Calculated properties

derived from HSE06, and from a hydrogen-like model (on r2SCAN+rVV10's band mass), and from the study of a defect (r2SCAN+rVV10, against HSE06's band edges) predicts that Al substituting for Zn (AlZn) in orthorhombic Zn4CdTe4Se (Imm2, orthorhombic) has a formation energy of ionised Al at the conduction-band bottom of 1.27 eV.